Within r²SCAN, La2Pd4As3P (Amm2) is found to have a density of states within about 0.4 eV of the Fermi level of 0.306 states/eV per atom and an energy of mixing from LaPd2As2 and LaPd2P2 in the I4/mmm structure of -0.710 meV/atom. Within SCAN, a gallium substitutional on cadmium (GaCd) (next to 6 Se) in Cd3SSe2 (P-3m1, No. 164) (1 out of 12) (remark: doubtful: it includes the strain energy of another functional's geometry) is found to have a substitution energy of 0.37 eV. Within revPBE, Mo2WCrO12 (P4, No. 75) (remark: doubtful: it includes the strain energy of another functional's geometry) is found to have a formation energy of -1.68 eV per atom. A bismuth substitutional on tellurium (BiTe) in a sheet of HfSeTe (1 out of 12) was studied in GGA-PBEsol, where its calculated widest gap near the Fermi level equals 0.261 eV and its calculated gap between filled and empty levels equals 0.000 eV. In experiments on SiO2 (amorphous), the electron affinity is 0.9 eV (300 K, approximate). a (001)-oriented α-cristobalite SiO2 surface (P41212, No. 92) (7.1 Å thick layer) was studied in HSE06@PBE, where its electron affinity equals 4.07 eV. a (110)-oriented half-Heusler SnNiZr surface (F-43m, No. 216) (6.4 Å thick layer) was studied in DFT-LDA, where its work function equals 4.39 eV. Nb4Ta2C3 (C2/m, No. 12) was studied in DFT-LDA, where its bulk modulus equals 256 GPa. A two-dimensional crystal of WSeTe (P-3m1, No. 164) (1-layer) was studied in GGA-PBE (remark: doubtful: it includes the strain energy of another functional's geometry), where its formation energy equals -0.23 eV per atom. Within SevenNet-0 (machine-learned potential), HgPt2Fe (P4/mmm, No. 123) is found to have a lowest optical phonon at the zone centre (negative if imaginary) of 34.63 cm⁻¹. InLi3 (Fm-3m, No. 225) was studied in WC (remark: doubtful: it includes the strain energy of another functional's geometry), where its formation energy equals -0.26 eV per atom. Within PBE0, S substituting for I in Mg2Br3I (P3m1) (25% S) is found to have a calculated widest gap near the Fermi level of 4.146 eV and a calculated gap between filled and empty levels of 0.000 eV. A tantalum substitutional on niobium (TaNb) (next to 4 S and 2 Se) in WNbSSe3 (Pmm2, No. 25) (1 out of 4) was studied in PET-OMat-S (machine-learned potential) (remark: doubtful: it includes the strain energy of another functional's geometry), where its substitution energy equals 0.09 eV. a (001)-oriented NiPdGeSi surface (P21, No. 4) (16.7 Å thick layer) was studied in DFT-LDA (remark: doubtful: it includes the strain energy of another functional's geometry), where its surface energy equals 1.23 J/m². Al2ScInO6 (P21/c, No. 14) was studied in r²SCAN, where its formation energy equals -2.87 eV per atom. Within optB88-vdW, a bromine substitutional on selenium (BrSe) in Sn3NbS6Se2 (P-3m1, No. 164) (1 out of 6) is found to have a density of states within about 0.4 eV of the Fermi level of 0.292 states/eV per atom. Within PET-OMAD-S (machine-learned potential), Si2SnGe (P-4m2) is found to have a bulk modulus of 66 GPa. Within GGA-PBE, Zn2Cd2TeSe3 (Fmm2, No. 42) is found to have a mean electron effective mass of 0.06 electron masses. MgGeTi2O6 (R3, No. 146) was studied in r²SCAN, where its hole mass (harmonic mean over directions) equals 5.046 m_e. Within HSE06@PBE, a (010)-oriented Ga5P4As surface (Cm, No. 8) (3.9 Å thick layer) is found to have an electron affinity of 3.42 eV. Within GGA-PBEsol, a (110)-oriented NbVN2 surface (Cmc21, No. 36) (7.9 Å thick layer) is found to have a density of states within about 0.2 eV of the Fermi level of 0.656 states/eV per atom. FeCoB2 (Amm2) was studied in SevenNet-l3i5 (machine-learned potential) (remark: without LO-TO splitting), where its highest zone-center phonon frequency equals 647 cm⁻¹. The (001) surface of β-SbO2 (C2/c) (9.1 Å film) was studied in WC, where its work function equals 5.20 eV. Within GGA-PBEsol, PtIr2Pd3Ge3 (Pm, No. 6) is found to have a density of states within about 0.4 eV of the Fermi level of 0.523 states/eV per atom and an energy of mixing from PdPtGe and PdIrGe in the Pm structure of -12.89 meV/atom. Within GGA-PBEsol, a neutral nitrogen monovacancy (VN) (next to 4 Mo and 2 Ti) in MoTiN2 (Pmm2, No. 25) (32 atoms per supercell, pure elements as reference) is found to have a formation energy of 4.08 eV. Within PBE+D3(BJ), the (11-20) surface of Si2CGe (R3m) (8.4 Å film) (remark: doubtful) is found to have a density of states within about 0.2 eV of the Fermi level of 0.285 states/eV per atom. A boron substitutional on carbon (BC) (next to 2 Hf and 4 Ta) in Ta2Hf3C5 (Immm, No. 71) (doped with 10% boron) was studied in r²SCAN, where its density of states within about 0.4 eV of the Fermi level equals 0.212 states/eV per atom. Ni2STe (R3m, No. 160) was studied in PBE+D3(BJ), where its lattice constant a equals 3.576 Å, its lattice constant c equals 17.96 Å, its density equals 6.940 g/cm³, its mean distance to the nearest neighbour equals 2.319 Å and its mean spacing of the layers equals 5.986 Å. Within GGA-PBE, a (100)-oriented LaSbTe surface (P4/nmm, No. 129) (6.5 Å thick layer) is found to have a work function of 4.21 eV. A hydrogen substitutional on oxygen (HO) (next to 4 Mg and 2 Zn) in ZnMg4O5 (C2/m, No. 12) (1 out of 15) was studied in GGA-PBE, where its lattice constant a equals 10.12 Å, its lattice constant b equals 3.019 Å, its lattice constant c equals 7.490 Å, its mean distance from the doped site to its 6 nearest neighbours equals 2.230 Å and its change in volume per atom equals 1.917 %. Within optB88-vdW, the (11-20) surface of InGa2As3 (P3m1) (8.2 Å film) (remark: doubtful: it includes the strain energy of another functional's geometry) is found to have a surface energy of 0.62 J/m². Within DFT-LDA, a (110)-oriented B2 MoW surface (Pm-3m, No. 221) (17.8 Å thick layer) is found to have a work function of 5.10 eV. Mo2W3 (I4/mmm, No. 139) was studied in GGA-PBE, where its calculated band gap equals 0.00 eV.